First-principles data

| formula | space group | system | method | remark | base-10 logarithm of the diffusivity D (m²/s) at 100 °C | base-10 logarithm of the diffusivity D (m²/s) at 400 °C | base-10 logarithm of the diffusivity D (m²/s) at 800 °C | apparent activation energy of the diffusion coefficient at 400 °C [eV] | log10 of the diffusion pre-exponential factor D_0 (m²/s) at 400 °C |
|---|---|---|---|---|---|---|---|---|---|
| Ru₂Al₃ | I4/mmm, No. 139 | Arᵢ migration, fast-diffusion direction, parallel to the (001) plane | r2SCAN+rVV10 + harmonic transition-state theory on rescaled r2SCAN geometries and vibrations | not checked against measurements; the small cell strains the interstitial, raising its energy; the small cell strains the saddle, raising its energy; a lower path may have been missed; most of the impurity would be trapped at vacancies, so a measured diffusivity would be lower | -16.8 | -12.3 | -10.2 | 0.74 | -6.7 |
| Ta2AlC | P63/mmc | Cl migration by the interstitial mechanism, in the slowest direction, along [001] | r2SCAN+rVV10 + harmonic transition-state theory on rescaled r2SCAN geometries and vibrations | not checked against measurements | -94.2 | -54.7 | -36.5 | 6.55 | -5.7 |